Computed values

- rhombohedral Fr2LiGa3F12 in R-3m: HSE06 hybrid DFT computed smallest direct gap 8.00 eV, computed E_gap with SO coupling 7.72 eV, computed direct gap E_g,dir with spin-orbit coupling included 7.72 eV